Q: What does r²SCAN ΔSCF on r²SCAN+rVV10 geometries give for a C atom (in CO; bonded to O, and to 3 Mo of the surface) of reacted CO2 (split into O (on Mo) and CO (on Mo)) on bare Mo(110) (coverage 0.89 per nm²) (remark: not checked against measurements; other products may be lower)?
A: The ΔBE(C 1s) vs. C bonded to 2 O in gas-phase CO2, after adding the work function Φ of the adsorbate-free surface is -8.28 eV, the C 1s BE shift due to initial-state effects, relative to C with bonds to 2 O in CO2 vapor, with the adsorbate-free surface's WF added is -2.26 eV and the screening contribution ΔE_scr to the C 1s XPS shift from C with 2 O nearest neighbours in CO2 vapour, after adding the surface's pre-adsorption work function is -6.02 eV.